Calculated properties

[rev-vdW-DF2] adsorbed H atom on SiCl-precovered Mo(110), SiCl precoverage 7.1 × 10¹⁴ cm⁻², 1.12 nm² cell: nearest-neighbour H_ads–Mo_surf distance = 1.92 Å